Sc6CP2Se3(001) surface (No. 12), terminated by half a plane of P, with Sc beneath by r2SCAN meta-GGA => workfunction 3.9 eV